{"formula": "Zn2ScTe3F", "sg": "P-6m2", "xc": "GGA-PBEsol", "enthalpy of formation [eV atom⁻¹]": -1.02}
{"formula": "W2Nb2Se5Te3", "sg": "P3m1", "xc": "DFT-LDA", "remark": "doubtful: it includes the strain energy of another functional's geometry", "enthalpy of formation [eV atom⁻¹]": -0.52}
{"formula": "InGa3Se3S", "sg": "P3m1", "xc": "PET-OMat-S+D3(BJ) (machine-learned potential)", "enthalpy of formation [eV atom⁻¹]": -0.55}
{"formula": "NiCoLi2O4", "sg": "Imma", "case": "Imma starting geometry no. 1", "xc": "GGA-PBE", "remark": "doubtful: it includes the strain energy of another functional's geometry", "enthalpy of formation [eV atom⁻¹]": -1.35}
{"formula": "BiAgSe2", "sg": "I4_1/amd", "measured": "BiAgSe2 (P-3m1): formation enthalpy = -94.1 kJ/mol (298 K, EMF)", "xc": "PET-OMat-S (machine-learned potential)", "enthalpy of formation [eV atom⁻¹]": -0.21}
{"formula": "YLuH6O6", "sg": "P-6", "xc": "MACE-MPA-0 (machine-learned potential)", "enthalpy of formation [eV atom⁻¹]": -2.11}
{"formula": "KNaI2", "sg": "R-3m", "xc": "r²SCAN", "enthalpy of formation [eV atom⁻¹]": -1.70}
{"formula": "SnPd2Au2Sb", "sg": "Pmm2", "xc": "GGA-PBEsol", "enthalpy of formation [eV atom⁻¹]": -0.03}
{"formula": "ordered HfSe0.5Te1.5", "sg": "P3m1", "xc": "GGA-PBE", "remark": "doubtful: it includes the strain energy of another functional's geometry", "enthalpy of formation [eV atom⁻¹]": -0.82}
{"formula": "ordered Ge0.9Si0.1", "sg": "R3m", "xc": "GGA-PBEsol", "enthalpy of formation [eV atom⁻¹]": 0.01}
{"formula": "Zn2STe", "sg": "P3m1", "case": "P3m1 order with 12% unlike pairs", "xc": "DFT-LDA", "enthalpy of formation [eV atom⁻¹]": -0.60}
{"formula": "NbScTe3", "sg": "R-3", "xc": "SCAN", "remark": "doubtful: it includes the strain energy of another functional's geometry", "enthalpy of formation [eV atom⁻¹]": -0.80}
{"formula": "infinite-layer FeSrO2", "xc": "GGA-PBE", "enthalpy of formation [eV atom⁻¹]": -1.94}
{"formula": "Sn5Li13", "sg": "P-3m1", "xc": "GGA-PBE", "remark": "doubtful: it includes the strain energy of another functional's geometry", "enthalpy of formation [eV atom⁻¹]": -0.42}
{"formula": "Pb3Ti2SnO9", "sg": "P4/mmm", "xc": "GGA-PBE", "remark": "doubtful: it includes the strain energy of another functional's geometry", "enthalpy of formation [eV atom⁻¹]": -1.93}
{"formula": "Cu3Co3Sb2", "sg": "P4mm", "xc": "DFT-LDA", "remark": "doubtful", "enthalpy of formation [eV atom⁻¹]": 0.07}
{"formula": "CaSrTi2O6", "sg": "Fm-3m", "xc": "GGA-PBEsol", "enthalpy of formation [eV atom⁻¹]": -3.25}
{"formula": "Sn2LaLiO6", "sg": "P4/mmm", "xc": "GGA-PBE", "enthalpy of formation [eV atom⁻¹]": -2.00}
{"formula": "ordered Si0.5Ge0.5S2", "sg": "P2_1", "xc": "MACE-MPA-0 (machine-learned potential)", "enthalpy of formation [eV atom⁻¹]": -0.39}
{"formula": "AlMoTaTi", "sg": "F-43m", "xc": "PET-OMat-S (machine-learned potential)", "enthalpy of formation [eV atom⁻¹]": -0.22}
{"formula": "GaInSc2N4", "sg": "P4/mmm", "xc": "SevenNet-0 (machine-learned potential)", "enthalpy of formation [eV atom⁻¹]": -0.93}
{"formula": "Mn5Cr3Zr4", "sg": "P6_3/mmc", "xc": "GGA-PBE", "enthalpy of formation [eV atom⁻¹]": -0.12}
{"formula": "Ru3VHf2Si3", "sg": "Amm2", "xc": "optB88-vdW", "remark": "doubtful: it includes the strain energy of another functional's geometry", "enthalpy of formation [eV atom⁻¹]": -0.70}
{"formula": "ordered Ga0.75Al0.25N", "sg": "Cm", "xc": "DFT-LDA", "enthalpy of formation [eV atom⁻¹]": -1.05}
{"formula": "ZrBaTe3", "sg": "P6_3/mmc", "xc": "GGA-PBE", "enthalpy of formation [eV atom⁻¹]": -1.17}
{"formula": "IrTa3Si4", "sg": "Pm", "xc": "GGA-PBE", "remark": "doubtful: it includes the strain energy of another functional's geometry", "enthalpy of formation [eV atom⁻¹]": -0.32}
{"formula": "orthorhombic Mo2C", "measured": "formation enthalpy = -0.181 eV/atom (orthorhombic, 298 K)", "xc": "WC", "enthalpy of formation [eV atom⁻¹]": -0.22}
{"formula": "In2AlBP4", "sg": "Cm", "xc": "r²SCAN", "enthalpy of formation [eV atom⁻¹]": -0.22}
{"formula": "ferroelectric NbLiO3", "sg": "R3c", "measured": "formation enthalpy = -1338 kJ/mol", "xc": "GGA-PBEsol", "remark": "doubtful: it includes the strain energy of another functional's geometry", "enthalpy of formation [eV atom⁻¹]": -2.65}
{"formula": "Al2GaBN4", "sg": "P1", "xc": "GGA-PBEsol", "remark": "doubtful: it includes the strain energy of another functional's geometry", "enthalpy of formation [eV atom⁻¹]": -1.00}
{"formula": "SnGeC14", "sg": "Amm2", "xc": "GGA-PBE", "enthalpy of formation [eV atom⁻¹]": 0.85}
{"formula": "Sn3NbSe8", "sg": "P-6m2", "xc": "PET-OMat-S (machine-learned potential)", "remark": "doubtful: it includes the strain energy of another functional's geometry", "enthalpy of formation [eV atom⁻¹]": -0.24}